With PBE0-D3(BJ)//ωB97X-D3(BJ), we obtain for the gas-phase dissociative ionization e⁻ + SeH(SH) → SeH⁺ + SH + 2 e⁻ (remark: not checked against measurements) a thermochemical onset at 0 K of 12.18 eV. With r2SCAN, we obtain for InAs (F-43m) with Be on 3.12% of the In sites (5.6×10²⁰ cm⁻³) (periodic array of neutral dopants, at the undoped r2SCAN+rVV10 lattice) (remark: the same calculation in HSE06 missed its lab check) a Δm*_opt/m*_opt due to SOC (undoped host, rigid bands, same p) of 24 %. With HSE06-D3(BJ)//r2SCAN+rVV10, we obtain for the reaction O-H* + MoO2Cl2 → O-MoO2Cl* + HCl (first ligand exchange) on hydroxylated (111) surface of bixbyite-type In2O3, bearing 3.4 bridging OH groups per square nanometre (1.78 nm² cell) (remark: not checked against measurements; a more strongly bound state lies off this path) an E_ads of the unreacted molecule (negative = bound) of -2.14 eV. With optB88-vdW//rev-vdW-DF2, we obtain for AlH(CH3)2* + TiCl4* -> AlH(CH3)2Cl* + TiCl3* on γ-TiAl(110) with Al termination (remark: this method puts whole depositions too far uphill; a bond is so stretched that an adsorbate may be little more than its pieces) a reaction energy E_rxn, non-interacting separate adsorbates of 0.37 eV. With r2SCAN+rVV10, we obtain for a freestanding (010)-oriented monoclinic HfO2 (P21/c) thin film with a thickness of 6 cation layers (with 1 H2O taken up on each face per 26 Å² cell) (remark: not checked against measurements; sensitive to the arrangement of H) a mean M–(μ_2-O) bond distance on the face with the lower vacuum energy level of 2.03 Å, a mean Bader (AIM) charge per O atom bonded to 2 cations at the face whose vacuum level lies lower of -1.27 e, a mean M–(μ_3-O) bond distance on the face with the lower vacuum energy level of 2.12 Å, a mean Bader (AIM) charge per O atom bonded to 3 cations at the face whose vacuum level lies lower of -1.31 e, an average bond length of 2-fold cation-coordinated OH at the termination with the lower vacuum level of 2.15 Å and an average Bader charge of OH bonded to 2 cations on the surface with the lower vacuum level of -0.68 e. With HSE06, we obtain for an O vacancy holding two H in amorphous InGaZnO4 (cooled at 270 K/ps) (remark: a learned potential made the glass; not checked against measurements) a standard deviation among sites of the lowest barrier to a single H jump between cations, q = 0 of 0.66 eV and a std. dev. over sites of the min. single-hop barrier height, 2 H on metals → H on metal + OH, q = 0 of 0.36 eV. Calculations on an In atom (bonded to 5 O at 2.05 to 2.46 Å) in amorphous In-Ga-Zn oxide (In:Ga:Zn = 4:1:1) (defect-free, quenched sample 2) with LAK on r2SCAN geometries (remark: such values missed their lab check, which had only other elements; a learned potential made the glass) yield a quadrupole coupling constant C_Q of ¹¹⁵In of 213 MHz. Calculations on atomic H adsorbed on Al/Ni-terminated NiAl(110) precovered with 12.8 Al per nm² (0.94 nm² cell) with r2SCAN+rVV10//rev-vdW-DF2 (remark: the same calculation in rev-vdW-DF2 missed its lab check on clean surfaces) yield a formation energy relative to H2(g) of -0.15 eV and an adsorption energy difference from the bare surface (positive if weaker) of 0.30 eV. With RPBE on rescaled r2SCAN geometries, we obtain for a free-standing 0.23 nm thick (10-10) film of Ru (P63/mmc) (2 atomic layers, both faces Ru-terminated and cut 0.78 Å above the next layer, 300 K, current along [1-210]) (remark: not checked against measurements; the relaxation wasn't fully converged) a conductance per unit width in the ballistic limit of 6.85 G₀/nm, a ballistic electrical conductance divided by cross-section area of 2.24 ×10¹⁵ S/m², a (G_bal/A)/(G_bal/A)_bulk of 1.56, a fraction of bulk conductivity at the same constant scattering time of 1.39 and a majority-spin ballistic conductance fraction G_maj/(G_maj + G_min) of 42 %. Calculations on a parallel-stacked HfS2 (top)/ZrS2 (bottom) bilayer in the AbC AbC configuration (sites lettered from the bottom, anions in capitals, strained to a common lattice) with HSE06 on r2SCAN+rVV10 geometries (remark: not checked against measurements) yield a computed energy gap of 1.91 eV. With PBE0-D3(BJ)//ωB97X-D3(BJ), we obtain for the gas-phase dissociative electron attachment e⁻ + AlH2(OEt) → AlH(OEt)⁻ + H (remark: not checked against measurements) a thermochemical onset at 0 K of 2.30 eV. Calculations on gaseous FeH(CO)2 (name: dicarbonylhydridoiron) with ωB97M-V//ωB97X-D3(BJ) (remark: a ground state's spin is unsure) yield an electronic energy of the doublet relative to the quartet of 0.27 eV. Calculations on an excess Ge atom dissolved in fluorosilicate glass (SiOF) at 7% F (Fermi level at mid-gap) with DD-PBE0 on r2SCAN geometries (remark: not checked against measurements; the glass is a bond-switching model; no lower charge was tried) yield a most stable charge state of 1 e. With r2SCAN+rVV10, we obtain for the etch step (*N)3Si(NH2) + HF(g) → (*N)3SiF + NH3(g) (HF replacing NH2) on (10-10) surface of β-Si3N4 terminated by NH2 (4.5 nm⁻²) and NH (4.5 nm⁻²) (1.32 nm² cell) a change in perpendicular dipole moment per cell from the starting surface to the end of the step (positive towards the vacuum, any evolved gas removed) of -0.12 e Å. With ωB97M-V/SMD//B3LYP-D4, we obtain for the first transition state in the aqueous cleavage of the Si-Si bond of Si(OH)3-SiH3 (a cluster model of silicon) by F⁻ with NH4⁺ (3 further explicit waters, etchant at 1 mol/L, its parts already together, associative path; at this point: Si-F forms) a WBI of the Si–Si bond to the leaving group of 0.90, an IAO charge on the central Si atom of 1.55 e, a q_IAO(leaving Si) of 0.30 e and a Si-F Wiberg bond order (forming bond) of 0.08. With B3LYP-D4/C-PCM, we obtain for the second transition state for HF-assisted hydrolysis of the Si–Ge bond in the SiGe cluster model SiH2(GeH3)-GeH3 in aqueous solution (3 further explicit waters, etchant at 1 mol/L, direct path with no adduct; at this point: 4 H transfers) a Si-Ge bond distance (bond to the leaving group) of 4.131 Å and an imag. freq. (abs. value) of 1022 cm-1. Calculations on an isolated system of one neutral carbon atom and one neutral rhenium atom (lowest electronic state found, positive if the Re end is positive) with scalar-relativistic r2SCAN yield an electric dipole moment μ(r = 1.1 Å) of 0.24 D, an electric dipole moment μ(r = 1.2 Å) of 1.15 D, an electric dipole moment μ(r = 1.3 Å) of 1.95 D, an electric dipole moment μ(r = 1.4 Å) of 2.60 D and an electric dipole moment μ(r = 1.5 Å) of 3.09 D. Calculations on interstitial H in amorphous In-Ga oxide (In:Ga = 3:1) (180-atom sample no. 7) with HISS (remark: a learned potential made the glass; not checked against measurements) yield a thermodynamic transition level (+1/-1) below EC (most favorable site per charge state, only hydride configurations at q = -1) of -0.78 eV and an E_CBM − ε(+1/-1), each charge state in its own ground-state site of -0.55 eV. With transition-state theory on r2SCAN+rVV10, we obtain for the reaction O-SiMe3* + ZrCl4 → O-ZrCl3* + SiMe3Cl (inhibitor's displacement; following O-H* + SiMe3(NMe2) → O-SiMe3* + HNMe2; the grafted Si is bonded to one O of the surface) on α-cristobalite SiO2(101) with single silanols (one OH per surface Si) at 4.9 per nm² (1.63 nm² cell) (remark: not checked against measurements; a higher saddle may lie on the way) a log10 of the number of barrier crossings per second per free site from the gas at 1 Torr, 200 °C of -9.2, a log10 of the number of barrier crossings per second per free site from the gas at 1 Torr, 300 °C of -7.7, a log10 of the number of barrier crossings per second per free site from the gas at 1 Torr, 400 °C of -6.6, a log10 k (s⁻¹) for barrier crossing from the adsorbed state, 100 °C of -13.4, a log10 k (s⁻¹) for barrier crossing from the adsorbed state, 200 °C of -8.2 and a log10 k (s⁻¹) for barrier crossing from the adsorbed state, 300 °C of -4.9. Calculations on the conversion of [CoCl2(H2O)4] to [CoCl2(OH)(H2O)2]⁻ in water by H⁺ dissociation coupled with H2O elimination with ωB97M-V/SMD//B3LYP-D4 with no outer waters and a literature proton hydration energy (remark: this method missed its lab check; the method's mean absolute error on like measurements is 4.1 log units) yield a pK_a at 25 °C of 9.3 and a standard Gibbs free energy of reaction at 25 °C of 52.8 kJ mol⁻¹. With B2GP-PLYP-D3(BJ)//ωB97X-D3(BJ), we obtain for the gas-phase ion-pair formation e⁻ + ScO(OH) → Sc(OH)⁺ + O⁻ + e⁻ (remark: not checked against measurements) a thermochemical onset at 0 K of 11.63 eV. Calculations on wurtzite ZnO with Mg on 50% of the cation sites ((0001) film at +3% biaxial strain, one quasi-random Zn24Mg24O48 cell) with LDA (remark: not checked against measurements) yield a square of the thickness-mode electromechanical coupling factor kt of 48.3 %. With r2SCAN+rVV10, we obtain for wurtzite AlN with 25% Er on the cation sublattice (stress-free, one quasi-random Al36Er12N48 cell) an effective coordination number around Al of 4.0, a d_mean(Al), bond length of 1.912 Å, an effective coordination number around Er of 4.0, a d_mean(Er), bond length of 2.204 Å, an effective coordination number around N of 3.6 and a d_mean(N), bond length of 1.942 Å. Calculations on electron-impact dissociative attachment of CH2SiH3 gas forming SiH2CH2 and H⁻ (parent molecule: silylmethyl radical) with ωB97M-V//ωB97X-D3(BJ) (remark: not checked against measurements) yield a thermochemical onset at 0 K of 1.62 eV. With PBEsol + Landauer transport, we obtain for the bcc Mo(110)/melt-quenched MoO2/bcc Mo(110) junction with a MoO2 thickness of about 14 Å (the lowest in energy of 3 small samples, listed from the bottom up, close-packed rows parallel) (remark: the same calculation in r2SCAN missed its lab check on sharp joins of pure metals; a learned potential made the glass; its magnetic state is unsure) a Sharvin-corrected specific resistance of 12.9 fΩ m², a mean probability of electron backscattering at the interface of 93.9 % and a Landauer conductance per unit area of 0.07254 ×10¹⁵ S/m². Calculations on the band of the twist of NH2 bonded to Al and N (mixed with the rock of NH2 bonded to Al and N; one mode per cell) at the reacting site after the step N2H4(g) → N2H3* + H* (at two bonded surface atoms (bare Al and bare N)) on clean AlN(10-10) (1.2 nm² cell) with PBEsol (remark: the product may have lower forms) yield a harmonic vibrational wavenumber ν̃ of 1230 cm-1. Calculations on the reaction PCl3(g) → PCl2* + Cl* (dissociative adsorption; the two halves go to opposite ends of two neighbouring dimers) at whichever two nearby dimer atoms give the lowest path (bare Si and bare Si) on clean Si(001)-2×1 (2.36 nm² cell) with HSE06-D3(BJ)//r2SCAN+rVV10 (remark: not checked against measurements) yield an E_ads of the unreacted molecule (negative = bound) of -1.19 eV, a reaction energy relative to the separated reactants of -3.05 eV and a ΔE_rxn from the separated reactants to the product, at the most favourable site found of -3.31 eV. With r2SCAN, we obtain for non-polar orthorhombic (Pbcn) Hf0.5Zr0.5O2 with In on 6.25% of the cation sites and Ta on 6.25% of the cation sites (stress-free, one quasi-random Hf14Zr14In2Ta2O64 cell) (remark: not checked against measurements) a smallest pseudocubic lattice constant of 4.932 Å, an intermediate pseudocubic lattice constant of 5.226 Å and a longest edge of the pseudocubic cell of 5.741 Å. Calculations on the reaction Ir(C2H4)2(acac)(g) + 16 H2O(g) → Ir(s) + 9 CO2(g) + 47/2 H2(g) (acac: acetylacetonate) with optB88-vdW//rev-vdW-DF2 (remark: this method missed its lab check, putting depositions too far uphill) yield a reaction energy without zero-point or thermal corrections of 6.60 eV, a Gibbs free energy of reaction at 200 °C and 1 bar partial pressure of each gas of -5.66 eV, a Gibbs free energy of reaction at 300 °C and 1 bar partial pressure of each gas of -7.33 eV and a Gibbs free energy of reaction at 400 °C and 1 bar partial pressure of each gas of -9.07 eV. Calculations on (CH3)3CNH(a) → (CH3)3CN(a) + H(a) on the Si-terminated (110) face of Mo3Si with rev-vdW-DF2 yield a dTS(N-H), breaking bond of 1.39 Å, a ν_imag of the transition state (magnitude, slab frozen) of 1274 cm-1, a net Bader charge of the adsorbate at the transition state of -1.05 e and a ΔZPE‡ (forward) of -0.20 eV. Calculations on an O atom (bonded to 2 In, 1 Ga and 1 Zn at 1.93 to 2.20 Å) in amorphous In-Ga-Zn oxide (In:Ga:Zn = 3:1:2) (defect-free, quenched sample 7) with HSE06 on r2SCAN geometries (remark: such values missed their lab check; a learned potential made the glass) yield a ¹⁷O C_Q of 1.07 MHz. Calculations on gaseous MoCl(OMe) (name: chloro(methoxo)molybdenum) with binary-encounter-Bethe (BEB) theory on Hartree-Fock orbitals with an ωB97M-V threshold (remark: not checked against measurements; Hartree-Fock's electronic state may differ from DFT's) yield a maximum total electron ionization cross section σ_max of 12.3 Å² and an E(σ_max) for electron-impact ionization of 76 eV.